[ωB97M-V//ωB97X-D3(BJ)] an intermediate of the gas-phase ligand exchange Rh(Me-amd)(CO)2 + AlCl3 → RhCl(CO)2 + Al(Me-amd)Cl2, singlet, with both the old and the new bonds; Me-amd: N,N'-dimethylacetamidinate (remark: not checked against measurements): enthalpy at 298 K with respect to the infinitely separated reactants = -186.6 kJ/mol
[PBE0-D3(BJ)//ωB97X-D3(BJ)] reactant complex of the gas-phase ligand exchange IrF6 + Al(N(CH3)2)3 → Ir(N(CH3)2)F5 + Al(N(CH3)2)2F, quartet state (remark: not checked against measurements; spin-contaminated; strong spin-orbit coupling is left out): enthalpy at 298 K with respect to the infinitely separated reactants = -361.0 kJ/mol
[ωB97M-V//ωB97X-D3(BJ)] an intermediate of the gas-phase ligand exchange Ru(EtCp)(dmpd) + AlCl3 → Ru(EtCp)Cl + Al(dmpd)Cl2, singlet, with both the old and the new bonds; dmpd: 2,4-dimethylpentadienyl (remark: not checked against measurements): enthalpy at 298 K with respect to the infinitely separated reactants = -61.4 kJ/mol
[PBE0-D3(BJ)//ωB97X-D3(BJ)] the reactant complex of the gas-phase abstraction Sc(N(CH3)2)3 + NH2 → Sc(CH3NCH2)(N(CH3)2)2 + NH3, doublet (remark: not checked against measurements): enthalpy at 298 K with respect to the infinitely separated reactants = -192.3 kJ/mol
[PBE0-D3(BJ)//ωB97X-D3(BJ)] the reactant complex of the gas-phase reaction Al(CH3CH(CH3)O)(CH3)2 + Si(NH2)(OSiH3)3 → Al(CH3CH(CH3)O)(CH3)(NH2) + Si(CH3)(OSiH3)3, singlet; second reactant: a molecular model of an amino group on oxide; surface modeled: silicon oxynitride (remark: not checked against measurements): enthalpy at 298 K with respect to the infinitely separated reactants = -111.4 kJ/mol
[PW6B95-D3(BJ)//ωB97X-D3(BJ)] the reactant complex of the gas-phase ligand exchange ScBr3 + SiH(CH3)3 → ScHBr2 + SiBr(CH3)3, singlet (remark: not checked against measurements): enthalpy at 298 K with respect to the infinitely separated reactants = -77.8 kJ/mol
[r2SCAN-D4//ωB97X-D3(BJ)] an intermediate of the gas-phase protolysis Pt(MeCp)(CH3)2Cl + HCl → Pt(MeCp)(CH3)Cl2 + CH4, singlet, whose only reacting bonds are the old Pt-C and the new H-C (remark: not checked against measurements): enthalpy at 298 K with respect to the infinitely separated reactants = 114.7 kJ/mol
[ωB97M-V//ωB97X-D3(BJ)] encounter complex for gas-phase conversion of Sn(CH3)4 and AlCl3 into Sn(CH3)3Cl and Al(CH3)Cl2 by ligand exchange, singlet state (remark: not checked against measurements): enthalpy at 298 K with respect to the infinitely separated reactants = -44.9 kJ/mol
[PW6B95-D3(BJ)//ωB97X-D3(BJ)] product complex (PC) for the ligand exchange TaCl5(g) + In(CH3)3(g) → Ta(CH3)Cl4(g) + In(CH3)2Cl(g), singlet state (remark: not checked against measurements): enthalpy at 298 K with respect to the infinitely separated reactants = -113.7 kJ/mol
[PW6B95-D3(BJ)//ωB97X-D3(BJ)] TaF5···GeH3 pre-reaction complex for gas-phase abstraction leading to TaF4 + GeH3F, multiplicity: doublet (remark: not checked against measurements; strong spin-orbit coupling is left out): enthalpy at 298 K with respect to the infinitely separated reactants = -22.5 kJ/mol
[PBE0-D3(BJ)//ωB97X-D3(BJ)] reactant complex of the gas-phase protolysis MoHCp2F + HF → MoCp2F2 + H2, singlet state (remark: not checked against measurements): enthalpy at 298 K with respect to the infinitely separated reactants = -66.0 kJ/mol
[r2SCAN-D4//ωB97X-D3(BJ)] reactant complex of the gas-phase abstraction Sc(Me-amd)3 + H → Sc(CH3NC(CH3)NCH2)(Me-amd)2 + H2, doublet; Me-amd: N,N'-dimethylacetamidinate (remark: not checked against measurements): enthalpy at 298 K with respect to the infinitely separated reactants = -13.0 kJ/mol
[ωB97M-V//ωB97X-D3(BJ)] product complex (PC) for the ligand exchange WOF4(g) + Al(C2H5)3(g) → WO(C2H5)F3(g) + Al(C2H5)2F(g), singlet state (remark: not checked against measurements): enthalpy at 298 K with respect to the infinitely separated reactants = -183.8 kJ/mol
[PW6B95-D3(BJ)//ωB97X-D3(BJ)] the product complex of the gas-phase reaction Hf(CH3O)(MeCp)2(CH3) + HOSiH2OSiH2OH → Hf(OSiH2OSiH2OH)(CH3O)(MeCp)(CH3) + MeCpH, singlet; path: direct proton transfer from the second OH; second reactant: a molecular model of a pair of neighbouring silanols; surface modeled: silica; MeCpH: 1-methylcyclopentadiene (remark: not checked against measurements): enthalpy at 298 K with respect to the infinitely separated reactants = -70.7 kJ/mol
[PW6B95-D3(BJ)//ωB97X-D3(BJ)] product complex of the gas-phase protolysis MnCp2 + PH3 → Mn(PH2)Cp + CpH, sextet (remark: not checked against measurements; a ground state's spin is unsure): enthalpy at 298 K with respect to the infinitely separated reactants = 42.5 kJ/mol
[ωB97M-V//ωB97X-D3(BJ)] the product complex of the gas-phase silylation WOF4 + Si2Cl6 → WO(SiCl3)F3 + SiCl3F, singlet (remark: not checked against measurements): enthalpy at 298 K with respect to the infinitely separated reactants = -41.4 kJ/mol
[PBE0-D3(BJ)//ωB97X-D3(BJ)] reactant complex of the protolysis reaction Sn(N(CH3)2)4 + HCOOH → Sn(N(CH3)2)3(HCOO) + HN(CH3)2 in the gas phase, singlet state (remark: not checked against measurements): enthalpy at 298 K with respect to the infinitely separated reactants = -57.0 kJ/mol
[ωB97M-V//ωB97X-D3(BJ)] reactant complex of the gas-phase abstraction Cu(hfac)(vtms) + H → Cu(Si(CH2)(CH3)2(CHCH2))(hfac) + H2, doublet; hfac: hexafluoroacetylacetonate, vtms: vinyltrimethylsilane, SiC5H12 (remark: not checked against measurements): enthalpy at 298 K with respect to the infinitely separated reactants = -54.3 kJ/mol
[r2SCAN-D4//ωB97X-D3(BJ)] reactant complex (RC) of the oxidative addition CoH(PF3)3(g) + NH3(g) → CoH2(NH2)(PF3)3(g), singlet state (remark: not checked against measurements): enthalpy at 298 K with respect to the infinitely separated reactants = -141.4 kJ/mol
[PW6B95-D3(BJ)//ωB97X-D3(BJ)] gas-phase adduct of MoO2(CH3O)Br with CH3OH preceding protonolysis to MoO2(CH3O)2 and HBr, singlet state (remark: not checked against measurements): enthalpy at 298 K with respect to the infinitely separated reactants = -41.1 kJ/mol
[ωB97M-V//ωB97X-D3(BJ)] Ti(CH3)Cl3···NH2 pre-reaction complex for gas-phase abstraction leading to Ti(CH2)Cl3 + NH3, multiplicity: doublet (remark: not checked against measurements): enthalpy at 298 K with respect to the infinitely separated reactants = -56.0 kJ/mol
[PBE0-D3(BJ)//ωB97X-D3(BJ)] gas-phase product complex Ta(N(CH3)2)4I·HN(CH3)2 from the protonolysis Ta(N(CH3)2)5 + HI, singlet state (remark: not checked against measurements): enthalpy at 298 K with respect to the infinitely separated reactants = -144.9 kJ/mol
[PW6B95-D3(BJ)//ωB97X-D3(BJ)] intermediate minimum on the potential energy surface for the gas-phase ligand exchange WHF5 + AlH3 → WH2F4 + AlH2F, singlet state, old and new bonds both present (remark: not checked against measurements): enthalpy at 298 K with respect to the infinitely separated reactants = -176.4 kJ/mol
[r2SCAN-D4//ωB97X-D3(BJ)] product complex of the gas-phase protolysis Rh(EtCp)(chd) + HBr → Rh(chd)Br + EtCpH, singlet; EtCpH: 1-ethylcyclopentadiene, chd: 1,3-cyclohexadiene (remark: not checked against measurements): enthalpy at 298 K with respect to the infinitely separated reactants = -50.1 kJ/mol